| Compound | Space group | Theory | Result |
|---|---|---|---|
| MgTaIrZn | F-43m, #216 | r²SCAN | lowest zone-center optical phonon frequency (negative if imaginary) 112.1 1/cm |
| CsPbI3 | I4/mcm, #140 | DD-r²SCANH | calculated bandgap 2.7 eV |